Compound  Symmetry  System  Functional  Remark  Largest atomic spin magnetic moment [Bohr magnetons]
LaBiAl<sub>2</sub>O<sub>6</sub>  Imm2, no. 44  silicon replacing bismuth, 1 in 4  DFT-HSE06  doubtful: the result may have an error that comes from the set-up or the analysis  0.190
Sr<sub>3</sub>Co<sub>2</sub>O<sub>4</sub>Cl<sub>2</sub>  I4/mmm, no. 139  -  DFT-HSE06  -  2.468
(10-10)-oriented wurtzite MnSe surface  -  3.6 Å film  DFT-r2SCAN  not the ground state  4.491
(10-10)-oriented CsNiI<sub>3</sub> surface  P6<sub>3</sub>/mmc, no. 194  13.7 Å film  DFT-PBEsol  not the ground state  1.236
Sr<sub>3</sub>HfFe<sub>2</sub>O<sub>9</sub>  P-3m1, no. 164  manganese replacing iron, 1 in 6  DFT-r2SCAN  doubtful: the cells may differ in a second way, such as a distortion that only some of them made, so their differences needn't come from the stated change  3.594
LiNiF<sub>3</sub>  R-3, no. 148  -  BEEF-vdW  -  1.638
TiMn2S6  P-3m1  -  r2SCAN+rVV10  -  3.134
rhombohedral CrI<sub>3</sub>  -  free-standing 2D crystal, 1 layer  HISS  -  3.367
LuH<sub>2</sub>O<sub>2</sub>Cl  Pnma, no. 62  nitrogen replacing oxygen (site 2 of 2), 12.5% N  DFT-r2SCAN  doubtful: two programs disagree under PBEsol  0.254
MoTlOI<sub>4</sub>  C2, no. 5  free-standing 2D crystal, 1 layer  r2SCAN+rVV10  not the ground state  0.479
Sr<sub>5</sub>O<sub>4</sub>  I4/m, no. 87  tungsten replacing strontium (5-fold site), 1 in 20  DFT-r2SCAN  doubtful: differences from other cells or methods may come from unequal k-meshes, smearings or other settings  1.629
RbGeVCl<sub>6</sub>  P312, no. 149  -  DFT-r2SCAN  -  2.082